Within a mean-field microkinetic model on optB88-vdW//rev-vdW-DF2 (worse than guessing on published processes), thermal ALD of Ir on Ir(111) from Ir(MeCp)(chd), then N2H4 (doses: 10 Pa for 2 s then 100 Pa for 10 s, with 5 s purges, chd: 1,3-cyclohexadiene) (remark: this model missed its lab check; the model has no sink for the precursor's carbon, so any that stays limits growth; no growth of Ir, with solid C favoured; that may be false, as this functional puts deposition too far uphill) is found to have a net Ir growth per cycle (200 °C) of 0.00 atoms/nm² and a net Ir growth per cycle (300 °C) of 0.00 atoms/nm².